Simulation summary

Within HSE06, TiRh2Ge2 [I4/mmm] (+3% biaxial strain in the (001) plane) is found to have a calculated band gap of 0.00 eV.